DFT results

Crystal  Theory  Interfacial work of separation [J/m2]  Shortest distance across the interface [angstrom]  Interfacial dipole energy [eV]
rhombohedral CaCN2(01-12)/tetragonal HfSiO4(101)  r²SCAN+rVV10  1.56  2.14  -0.115